First-principles data

Calculations on the etch step (*N)3SiF + HF(g) + HF(g) → (*N)2SiF2 + *NH + HF(g) (HF breaking the Si-N back bond, with a second HF as the proton's relay) on β-Si3N4(10-10) (NH2: 4.5 nm⁻², NH: 4.5 nm⁻²) (1.32 nm² slab model) with rev-vdW-DF2//r²SCAN+rVV10 (remark: not checked against measurements) yield a co-adsorption energy of both molecules before reaction (negative if bound) of -0.96 eV, a reaction energy (from the separated reactants to the separated products) of -0.37 eV and a reaction energy (from the separated reactants to the separated products, at the best site found) of -0.61 eV.